| Formula | Symmetry | Case | Functional | Remark | Result |
|---|---|---|---|---|---|
| monoclinic Au5Ag3Ca2P4 | Pm, monoclinic | - | GGA-PBEsol | - | volume 18.4 Å^3/atom |
| Ge4SSe3 | - | tellurium substitutional on selenium (Te_Se) (site 1 of 2) in a sheet, with 8.33% tellurium | HSEsol | - | calculated largest energy gap near the Fermi level 1.452 eV; calculated gap between the highest occupied and lowest unoccupied levels 1.452 eV |
| orthorhombic SnHfS3Se | Imm2, orthorhombic | bromine substitutional on sulfur (Br_S) (site 1 of 3), 1-in-12 replacement | HSE | - | calculated largest energy gap near the Fermi level 0.804 eV; calculated gap between the highest occupied and lowest unoccupied levels 0.000 eV |
| triclinic AlIn6P6As | P1, triclinic | silicon substitutional on phosphorus (Si_P) (site 4 of 6), 1-in-12 replacement | HSE | - | calculated largest energy gap near the Fermi level 1.272 eV; calculated gap between the highest occupied and lowest unoccupied levels 0.000 eV |
| cubic VTl2F6 | Fm-3m, cubic | - | r²SCAN | - | net spin moment 0.11 μ_B/atom |
| orthorhombic HfFe2PbO6 | Pmn2_1, orthorhombic | - | MS-B86bl | not the ground state | highest spin magnetic moment among all atomic sites 4.115 Bohr magnetons |
| tetragonal NbY4N5 | I4, tetragonal | - | PET-OMat-S (machine-learned potential) | - | softest optical mode frequency at q = 0 (negative if unstable) 50.45 cm-1 |
| tetragonal SnPt9Mn2 | P4/mmm, tetragonal | neutral missing platinum atom (v_Pt) (site 2 of 4), 24-atom simulation cell, with respect to the elemental phases | MACE-MPA-0 (machine-learned potential) | - | formation energy 1.58 eV |
| orthorhombic W14TiHf | Cmmm, orthorhombic | neutral missing tungsten atom (v_W) (site 6 of 6), supercell size: 32 atoms | r²SCAN | - | mean outward relaxation of the nearest neighbours around the defect -0.023 Å; largest host-atom relaxation distance 0.133 Å |
| rhombohedral LaCaPTe | R3m, rhombohedral | (11-20) surface plane, 6.5-Å-thick slab | r²SCAN | - | EA 2.92 eV |
| cubic Ru7Zr4Si6 | Im-3m, cubic | neutral silicon-on-ruthenium antisite (Si_Ru) (12-fold site), 34-atom simulation cell, with respect to the elemental phases | optB88-vdW | doubtful: it includes the strain energy of another functional's geometry | formation energy -0.30 eV |
| L10 iron platinum | - | nickel substitutional on iron (Ni_Fe), 1-in-16 replacement | r²SCAN | - | density of electronic states g(E) within roughly 0.4 eV on either side of the Fermi level 0.597 states/eV per atom; spin polarization near EF -54.05 %; total magnetization of the cell 54.85 Bohr magnetons; highest spin magnetic moment among all atomic sites 3.352 Bohr magnetons |
| monoclinic silicon diphosphate (SiP2O7) | P2_1/c, monoclinic | gallium substitutional on silicon (Ga_Si), 1-in-4 replacement | GGA-PBEsol | - | energy of substitution 4.34 eV |
| hexagonal Ge3Si3N8 | P-6, hexagonal | bismuth substitutional on silicon (Bi_Si), 1-in-6 replacement | r²SCAN | - | unit-cell parameter a 7.991 Å; c-axis lattice parameter 3.068 Å; average bond length at the dopant site (4 nearest neighbors) 2.124 Å; ΔV_atom/V_atom 6.066 % |
| tetragonal SnNi2Hf2 | P4_2/mnm, tetragonal | (100) surface plane, 14.0-Å-thick slab | r²SCAN | - | density of electronic states g(E) within roughly 0.2 eV on either side of the Fermi level 0.570 states/eV per atom |
| hexagonal Ga2Pt4HfY | P-6m2, hexagonal | (11-20) surface plane, 4.3-Å-thick slab | HISS | - | electron work function 4.29 eV |